Compound  Space group  Case  Method  Remark  Result  lab value
manganosite (MnO)  -  antimony-on-manganese substitution (SbMn), 1 in 16  DFT (PBE)  not the ground state  lattice parameter along the a axis 4.511 Å; average distance from the impurity site to the 6 nearest atoms 2.314 Å; relative change in volume per atom 4.633 %  -
β-Si3N4  P63/m  -  DFT (PBE)  -  lattice parameter along the a axis 7.686 Å; unit-cell edge length c 2.934 Å; density 3.104 g cm⁻³; average nearest-neighbor distance 1.750 Å; shortest nearest-neighbor distance 1.748 Å  a = 7.608, c = 2.911 Å (β), density = 3190 kg/m³ (β, theoretical pore-free density)